Calculated properties

| Formula | Symmetry | Functional | Result |
|---|---|---|---|
| K2TlSnBr6 | P21/c | r2SCAN+rVV10 | Fermi-level DOS projected onto Tl 6s orbitals (per eV per Tl atom) 0.034; Fermi-level DOS projected onto Tl 6p orbitals (per eV per Tl atom) 0.067; Fermi-level DOS projected onto Sn 5s orbitals (per eV per Sn atom) 0.56; Fermi-level DOS projected onto Sn 5p orbitals (per eV per Sn atom) 0.005; Fermi-level DOS projected onto Br 4p orbitals (per eV per Br atom) 0.16 |
| Sc2ZnAl | Fm-3m | r2SCAN | Fermi-level DOS projected onto Sc 3d orbitals (per eV per Sc atom) 0.99; Fermi-level DOS projected onto Zn 3d orbitals (per eV per Zn atom) 0.017; Fermi-level DOS projected onto Al 3p orbitals (per eV per Al atom) 0.080 |